First-principles data

* GaAlSb2 (R3m), Zn substituting for Al, 1 in 7: LDA (remark: doubtful: it includes the strain energy of another functional's geometry) substitutional energy 0.82 eV